Calculated properties

We ran RPBE on r2SCAN geometries on one impact of a neutral 25 eV F atom on Si(100)-(2×1), with one F on each dimer atom (incident along the normal, aimed at a point 0.1 Å from the highest Si atom, on a line that passes 0.59 Å from F 1.5 Å above the top and 0.10 Å from Si at the top, slab at 0 K, at the moment of the greatest force on the projectile) (remark: not checked against measurements; one trajectory, not a mean) and found that its potential energy referenced to the undisturbed surface and a distant projectile is 7.32 eV.